With DFT (r2SCAN), we obtain for hexagonal YZn3N3 (P6_3/mmc, no. 194) (temperature: 300) a r2SCAN Boltzmann-transport lattice thermal conductivity κl along the best-conducting direction at room temperature of 7.17 W m⁻¹ K⁻¹, a r2SCAN-BTE orientationally averaged lattice thermal conductivity at room temperature in the isotopically pure limit of 6.73 W m⁻¹ K⁻¹, a four-phonon scattering fraction for heat-carrying modes at room temperature from the Boltzmann transport equation with r2SCAN of 9 % and a phonon mean free path at 50% cumulative lattice thermal conductivity at room temperature (BTE, r2SCAN) of 12.6 nm.
With DFT (r2SCAN), we obtain for rhombohedral YAgO2 (R-3m, no. 166) (temperature: 300, grain: 20) a r2SCAN Boltzmann-transport lattice thermal conductivity κl along the best-conducting direction at room temperature of 20.14 W m⁻¹ K⁻¹, a r2SCAN-BTE orientationally averaged lattice thermal conductivity at room temperature in the isotopically pure limit of 15.79 W m⁻¹ K⁻¹, a four-phonon scattering fraction for heat-carrying modes at room temperature from the Boltzmann transport equation with r2SCAN of 25 % and a phonon mean free path at 50% cumulative lattice thermal conductivity at room temperature (BTE, r2SCAN) of 50.2 nm.